| Crystal | Case | Method | Remark | Mean Bader charge per added hydrogen atom bonded to 1 O [e] | ⟨d(H–O)⟩ for added H bonded to 1 O [Å] |
|---|---|---|---|---|---|
| fluorinated h-La2O3(0001) with F, rearranged, at 6.7 adsorbed HF per nm² | 1.20 nm² supercell | r²SCAN+rVV10 | a rebuilt layer, which a real surface needn't reach | 0.58 | 0.967 |